Calculated properties

* Si vacancy near the interface of SiO2 on 4H-SiC(11-20), d = 2.3 Å into 4H-SiC from interface 1: hybrid DFT (HSE06) (remark: one site in one model; the defect moves or rebonds away from this site; this method missed its lab check) position of the +2/+1 charge transition level relative to the valence-band maximum of 4H-SiC 1.10 eV, position of the -1/-2 charge transition level relative to the valence-band maximum of 4H-SiC 2.92 eV